Calculated properties

rhombohedral Zn5Se4S [R3m, no. 160] by r2SCAN meta-GGA → rms displacement along one axis at 0 K (Zn) 0.048 Å, rms displacement along one axis at 0 K (Se) 0.042 Å, rms displacement along one axis at 0 K (S) 0.050 Å